DFT results

## CF₂ adsorbed on fluorinated bixbyite Y₂O₃(111) with 3.1 bridging F per nm², molecular adsorbate, areal density 0.52 nm⁻²
r2SCAN+rVV10 results
remark: at best metastable, as a reacted form is lower in r2SCAN+rVV10
net Bader charge of the adsorbate: -0.24 e
E_vac(after adsorption) − E_vac(before adsorption): 0.32 eV

## SiMe2(NMe2)2 adsorbed on bare bixbyite In2O3(111), molecular adsorbate, areal density 0.56 nm⁻²
r2SCAN+rVV10 results
net Bader charge of the adsorbate: 0.15 e
E_vac(after adsorption) − E_vac(before adsorption): -0.90 eV

## cyclo[C(CH₃)(SiI)CHCHCHCH] adsorbate on the Si-terminated PtSi(011) facet (axes b < a < c)
rev-vdW-DF2 results
net Bader charge of the adsorbate: -0.57 e
adsorbate-induced work function change, one adsorbate per 1.58 nm²: -0.66 eV
harmonic ν_max of the adsorbate: 3109 1/cm

## Ir(acac)2 adsorbed on Si-terminated IrSi(011) (axes b < a < c), acac: acetylacetonate
rev-vdW-DF2 results
net Bader charge of the adsorbate: -1.82 e
adsorbate-induced work function change, one adsorbate per 1.57 nm²: -1.10 eV
harmonic ν_max of the adsorbate: 3108 1/cm